Computed values

## W(110) (clean surface), reaction imidazole → N2C3H3* + H* (by N-H scission), 10 Pa gas pressure, 1.13 nm² cell
transition-state theory on r²SCAN+rVV10 results
remark: this method missed its lab check on sticking probabilities; with estimated vibrations
Arrhenius E_a of the reaction from the adsorbed state at 250 °C: 0.91 eV
log10 of the prefactor of the reaction from the adsorbed state in s⁻¹ at 250 °C: 13.7
decadic logarithm of the rate coefficient in s⁻¹ for reaction out of the adsorbed state at 250 °C: 5.0
base-10 logarithm of the reverse rate coefficient in s⁻¹ at 250 °C: 0.2
log10 γ (γ = reaction probability per collision) at 250 °C: 0.0

## α-quartz SiO2 (space group P3221), Ge on Si's site next to a vacancy of O, charge +1, spin 1/2, about C1 symmetry
DD-PBE0 on HSE06 geometries results
remark: this charge is never the stable one
net unpaired spin on all germanium atoms combined: 0.67 electrons
net unpaired spin on all oxygen atoms combined: 0.32 electrons
net unpaired spin on all silicon atoms combined: 0.02 electrons

## rutile-structured TiO2, (100) film at -2% biaxial strain, space group Pnnm, the ideal rutile cell's axes, single domain at 0 K and fixed strain
r²SCAN+rVV10 with PBEsol's Born charges and ε∞ results
remark: this method missed its lab check; undoped rutile TiO2 comes out much too soft
average static dielectric constant: 181
static k value in the film thickness direction: 213
static dielectric constant along a: 213
static dielectric constant along b: 130
static ε_r along c: 200

## non-crystalline In-Zn oxide of metal composition In:Zn = 1:3, O atom (bonded to 1 In and 3 Zn; 3.83 Å from the defect) at an O vacancy (charge 0; the missing O was bonded to 3 In and 1 Zn; nearest metals In at 2.0 Å, In at 2.0 Å, In at 2.7 Å, Zn at 2.7 Å and Zn at 2.9 Å)
LAK on r²SCAN geometries results
remark: such values missed their lab check; a learned potential made the glass; it may ionize in a larger cell
C_Q(¹⁷O): -2.66 MHz

## interstitial H in amorphous In-Ga-Zn oxide (In:Ga:Zn = 3:1:2), 168-atom sample no. 3
r2SCAN results
remark: a learned potential made the glass; not checked against measurements; the RPA puts such levels lower in energy
(+1/-1) transition level below the conduction band minimum (most stable site for each charge state, hydride only for charge -1): -1.11 eV

## gaseous Pd(C9H12F6NO2)2 (C9H12F6NO2 has SMILES COCCN=C(C)CC([O-])(C(F)(F)F)C(F)(F)F), from the crystal with space group P-1, 1 formula unit per primitive cell
rev-vdW-DF2 results
molecular dipole moment: 0.00 D
harmonic wavenumber of the lowest-frequency vibrational mode: 14 cm-1
mean Pd–O bond distance: 2.018 angstrom
mean Pd–N bond distance: 2.036 angstrom

## gas-phase reaction Mo(NtBu)2H(NMe2) → Mo(NtBu)2 + HNMe2
ωB97M-V//PBE0-D3(BJ) results
remark: not checked against measurements; the saddle lies below the separated products; the products need a change of spin
enthalpy of activation at 298 K (one step): 181.1 kJ/mol
Gibbs free energy of activation at 298 K and 1 bar (one step): 179 kJ/mol
Gibbs free energy of activation at 500 K and 1 bar (one step): 179 kJ/mol
Gibbs free energy of activation at 700 K and 1 bar (one step): 179 kJ/mol

## isolated Mg⁰–Cu⁰ atom pair, pair energy minus the sum of the isolated-atom energies, lowest state found
scalar-relativistic ωB97M-V results
remark: not checked against measurements
interaction energy ΔE_int at 1 Å: 54.19 eV
interaction energy ΔE_int at 1.1 Å: 33.94 eV
interaction energy ΔE_int at 1.2 Å: 21.79 eV
interaction energy ΔE_int at 1.3 Å: 14.28 eV
interaction energy ΔE_int at 1.4 Å: 9.440 eV
interaction energy ΔE_int at 1.5 Å: 6.208 eV

## Langmuir–Hinshelwood step cyclo[CCCHCHCHCH](a) + O(a) → cyclo[CCCCHCHCH](a) + OH(a) over Rh(211)
harmonic transition-state theory on RPBE//rev-vdW-DF2 results
200 °C forward rate constant per site at unit coverages, log10(k/s⁻¹): -1.6
300 °C forward rate constant per site at unit coverages, log10(k/s⁻¹): 1.1
400 °C forward rate constant per site at unit coverages, log10(k/s⁻¹): 3.0
log10 of the backward rate constant in site⁻¹ s⁻¹ at 300 °C and unit coverages: -0.4

## the aqueous equilibrium [Sn(NH3)2(H2O)2]²⁺ + NH3 ⇌ [Sn(NH3)3(H2O)2]²⁺
r²SCAN-D4/SMD//B3LYP-D4 with 12 explicit outer waters results
remark: the same calculation in ωB97M-V/SMD missed its lab check; the method's mean absolute error on like measurements is 1.9 log units
log K for binding at 25 °C: 1.8

## Sc-doped wurtzite GaN (50% of cations replaced), dopants in full columns along [0001], Ga24Sc24N48 supercell, cell relaxed to zero stress, no domain walls
r2SCAN results
remark: not checked against measurements
piezoelectric stress coefficient e33: 2.20 C/m²
piezoelectric stress coefficient e31: -0.55 C/m²
piezoelectric stress coefficient e15: -0.19 C/m²
effective e31 of a clamped film: -2.08 C/m²

## 2×1-reconstructed clean Si(001) surface at −1.5% biaxial in-plane strain, reaction Sn (adatom) + Si (top layer) → Sn (top layer) + Si (adatom) (an adatom's exchange into the top layer), 2.29 nm² surface cell
transition-state theory on HSE06-D3(BJ)//r²SCAN+rVV10 results
remark: not checked against measurements; a bare dimer is flat rather than buckled in some state; a spin crossing wasn't calculated
log10(k/s⁻¹) from an intermediate at 400 °C: 2.4
log10(k/s⁻¹) from an intermediate at 600 °C: 4.8
log10(k/s⁻¹) from an intermediate at 800 °C: 6.4
log10(k/s⁻¹) from an intermediate at 1000 °C: 7.4